According to r²SCAN+rVV10, the etch step (*NH)SiF2(CH3) + HCl(g) → *NH2 + SiClF2(CH3)(g) (HCl breaking the last Si-N back bond) on α-cristobalite SiO2(101) with 4.9 single silanols per nm² (1.63 nm² cell) has an E_HOMO − E_vac of the slab before reaction of -7.23 eV, a LUMO level of the slab before the etch step (E_vac = 0) of -1.21 eV, a slab HOMO energy vs. vacuum after reaction, with any gas-phase product removed of -6.66 eV and an E_LUMO of the reacted slab (E_vac = 0, any gas product removed) of -1.34 eV.